Calculated properties

| formula | symmetry | system | method | γ_surf [J/m2] | expt. |
|---|---|---|---|---|---|
| MgN₂Zr | P3m1, No. 156 | (101̄2) face | r2SCAN | 1.5 | - |
| OsRhSc₂ | Fm3̄m, No. 225 | (111) face | r2SCAN | 2.1 | - |
| Cu₂HgSSiTe₃ | Cm, No. 8 | (111) face | r2SCAN+rVV10 | 0.5 | - |
| GdPd5 | Cmmm | (001) surface | r2SCAN | 1.6 | - |
| AlN₃Ti₄ | P6₃/mmc, No. 194 | (101̄1) face | PBEsol | 2.2 | - |
| BiMgSe2I | C2/m | (20-1) surface | r2SCAN | 0.3 | - |
| CuRhTe₄ | P2₁/c, No. 14 | (010) face | r2SCAN | 0.4 | - |
| Ca2InAsN4 | Pmn21 | (010) surface | r2SCAN | 1.0 | - |
| Ga₂O₄V | Imma, No. 74 | (211) face | r2SCAN+U+rVV10 | 1.4 | - |
| B₂Mg₂Rh₅Si | P4/mbm, No. 127 | (110) face | r2SCAN | 2.0 | - |
| LuRu | Pm3̄m, No. 221 | (221) face | r2SCAN | 2.0 | - |
| Ca₄O₅Sr | C2/m, No. 12 | (312̄) face | r2SCAN | 0.7 | - |
| F₂Mg | Pbca, No. 61 | (011) face | r2SCAN | 0.8 | - |
| CSbTi₃ | Cmcm, No. 63 | (130) face | r2SCAN | 1.4 | - |
| SSe₄Zn₅ | I4̄, No. 82 | (130) face | r2SCAN | 0.6 | - |
| hexagonal CW | P6̄m2, No. 187 | (202̄1) face | r2SCAN | 3.9 | CW (P-6m2): mean surface energy 2.8 J/m² |
| CaRh₂Si | P6₃/mmc, No. 194 | (112̄4) face | r2SCAN | 1.5 | - |
| AgCuZnSnSe4 | I-4 | (100) surface | r2SCAN | 0.6 | - |
| Ge₂O₇Sc₂ | P2₁/c, No. 14 | (102) face | r2SCAN | 0.9 | - |
| AlCaMg₁₁ | C2/m, No. 12 | (011) face | r2SCAN | 0.8 | - |
| Au₂Na₃Pb | Fmm2, No. 42 | (111) face | r2SCAN | 0.4 | - |
| Cr3Si-type AlNb₃ | - | (110) face | r2SCAN | 2.4 | - |
| SiZr₂ | I4/mcm, No. 140 | (111) face | r2SCAN+rVV10 | 2.4 | - |
| Er2Rh3Ga5 | Ibam | (011) surface | r2SCAN | 1.5 | - |